Calculated properties

Formula, Space group, Method, Remark, Result
Ti2CoCu, No. 123, vdW-DF-C09, doubtful: it includes the strain energy of another functional's geometry, formation enthalpy -0.24 eV per atom
SnSiO4, No. 65, DFT-PBE, -, d_max from Sn to its first coordination shell 2.103 Å